{"compound": "an O vacancy near the interface of amorphous SiO2 on amorphous InGaZnO4", "system": "0.8 Å into the amorphous InGaZnO4 from interface 1, total charge +2, reaction: among the atoms of H in the O vacancy + H on a nearby anion, a step that breaks Zn-O, Zn-O, O-H and Si-H and forms Ga-O, Zn-O, Zn-O, O-H and Si-H", "method": "HISS", "remark": "one path at one site in one model; a more direct path may be much lower; may include a change elsewhere in the stack; only one step of a longer route, starting from an intermediate; not checked against measurements", "energy of the transition state relative to the final state [eV]": 1.04}